DFT results

When Rb2Cu2Mn2Te3S (C2) is calculated with PBEsol+DMFT (remark: not the ground state), the theoretical band gap E<sub>g</sub> is 1.64 eV.
We ran MACE-MPA-0 (machine-learned potential) on a substitutional P impurity at the O site (site 3 of 7) in Ti<sub>2</sub>Al<sub>2</sub>GeO<sub>9</sub> (C2/m, No. 12) (1 in 18) and found that its energy of substitution is 4.45 eV.
We ran r2SCAN+D3(BJ) on TiScN(100) (Pnma, No. 62) (5.3 Å film) (remark: doubtful: the cells may differ in a second way, such as a distortion that only some of them made, so their differences needn't come from the stated change) and found that its surface energy is 2.03 J/m^2.
We ran HSE03 on AlCd<sub>2</sub>AgS<sub>4</sub>(100) (I-42m, No. 121) (5.7 Å film) (remark: doubtful: it includes the strain energy of another functional's geometry) and found that its surface energy is 0.63 J/m^2.
We ran SevenNet-l3i5 (machine-learned potential) on MoW<sub>2</sub>Ge<sub>2</sub>Si<sub>4</sub> (I4mm, No. 107) and found that its second-order elastic constant C<sub>44</sub> is 104.5 GPa, its Poisson's ratio (Hill) is 0.314, its polycrystalline longitudinal sound velocity is 5.991 km s⁻¹, its transverse elastic wave velocity in the polycrystal is 3.122 km s⁻¹ and its elastic Debye temperature θ<sub>D</sub> is 428.9 K.
We ran r²SCAN on a (100) thin film of BiInS<sub>2</sub> (about 12 Å thick (on the ordered crystal's own axes)) and found that its average DOS within approximately ±0.2 eV of the Fermi level is 0.097 states/eV per atom.
We ran PET-MAD-S 1.6+D3(BJ) (machine-learned potential) on a neutral vacant Zr site in TiZr<sub>2</sub>Pb<sub>3</sub>O<sub>9</sub> (Amm2, No. 38) (30-atom cell, from the pure elements) and found that its ΔE<sub>f</sub> is 14.58 eV.
We ran GGA-PBEsol on the neutral O interstitial in Co<sub>9</sub>B<sub>2</sub>Ge<sub>4</sub> (I-42m, No. 121) (30-atom cell, from the pure elements) and found that its ΔE<sub>f</sub> is 0.64 eV.
When a substitutional Ta impurity at the Sc site (site 3 of 3) in Cu<sub>4</sub>Sc<sub>3</sub>Y (P4/mmm, No. 123) (1 in 12) is calculated with optPBE-vdW (remark: doubtful: it includes the strain energy of another functional's geometry), the energy of substitution is 1.39 eV.
When LaYCd6 (P4/mmm) is calculated with HSE, the theoretical band gap E<sub>g</sub> is 0.00 eV.
When CuCo<sub>3</sub>(110) (P4/mmm, No. 123) (8.7 Å film) is calculated with DFT-LDA, the average DOS within approximately ±0.2 eV of the Fermi level is 1.231 states/eV per atom, the spin polarisation near the Fermi level is -74.72 % and the highest spin moment of any atom is 1.719 μB.
We ran HSE on ZnSeF(100) (C2, No. 5) (17.0 Å film) and found that its surface energy is 0.31 J/m^2.